Ga3Li [Pm-3m] by DFT-PBEsol → density of electronic states g(E) within roughly 0.2 eV on either side of the Fermi level 0.349 states/eV per atom, G_VRH 23.22 GPa, VRH-averaged elastic modulus E 61.16 GPa, elastic constant C11 91.87 GPa, elastic constant C12 37.69 GPa, elastic constant C44 20.94 GPa
fcc copper by DFT-PBEsol → density of electronic states g(E) within roughly 0.2 eV on either side of the Fermi level 0.299 states/eV per atom, average band velocity magnitude at EF 10.85 10⁵ m/s, G_VRH 60.86 GPa, VRH-averaged elastic modulus E 162.0 GPa, elastic constant C11 201.4 GPa, elastic constant C12 139.1 GPa; vs lab value: shear modulus 48.3 GPa (293 K, isotropic aggregate), Young's modulus 130 GPa (soft), C11 168.4 GPa (single crystal, 300 K, adiabatic), C12 121 GPa (single crystal, 300 K)
Hg2BaAs2 [I4/mmm], +1.2% [110] uniaxial strain by LAK → density of electronic states g(E) within roughly 0.2 eV on either side of the Fermi level 0.314 states/eV per atom
GaNaSeTe [P4mm] by AM05 → density of electronic states g(E) within roughly 0.2 eV on either side of the Fermi level 0.368 states/eV per atom, average band velocity magnitude at EF 7.380 10⁵ m/s
AlGaO3 [Pm-3m] by revTPSS → density of electronic states g(E) within roughly 0.2 eV on either side of the Fermi level 0.385 states/eV per atom
ordered W0.5Mo0.5 [Cmmm], under biaxial strain of -3.6% in the (001) plane, other dimensions fixed by WC → density of electronic states g(E) within roughly 0.2 eV on either side of the Fermi level 0.537 states/eV per atom, elastic strain energy 97.12 meV atom⁻¹, mean in-plane stress σ∥ (positive = tensile) -29.81 GPa
β-nickel monoaluminide, biaxially strained by +1.5% in the (111) plane by DFT-PBE → density of electronic states g(E) within roughly 0.2 eV on either side of the Fermi level 0.432 states/eV per atom, average band velocity magnitude at EF 6.885 10⁵ m/s, elastic strain energy 5.770 meV atom⁻¹, mean in-plane stress σ∥ (positive = tensile) 5.021 GPa
ZrNbNi4Si4 [Cmmm] by optB88-vdW → density of electronic states g(E) within roughly 0.2 eV on either side of the Fermi level 0.631 states/eV per atom
ZrW3Si4 [Pmm2] by rSCAN → density of electronic states g(E) within roughly 0.2 eV on either side of the Fermi level 0.384 states/eV per atom
CuCo5 [P-6m2], biaxially strained by -3% in the (0001) plane by DFT-PBE → density of electronic states g(E) within roughly 0.2 eV on either side of the Fermi level 0.885 states/eV per atom, spin polarization P close to the Fermi level -64.46 %, maximum local spin moment 1.591 μB, elastic strain energy 29.84 meV atom⁻¹, mean in-plane stress σ∥ (positive = tensile) -15.44 GPa
ordered W0.5Mo0.5N [P3m1], biaxially strained by -4.5% in the (0001) plane by DFT-r2SCAN → density of electronic states g(E) within roughly 0.2 eV on either side of the Fermi level 0.610 states/eV per atom
SnInAu2Sb2 [R3m], +1.5% [0001] uniaxial strain by PBE+D3(BJ) → density of electronic states g(E) within roughly 0.2 eV on either side of the Fermi level 0.454 states/eV per atom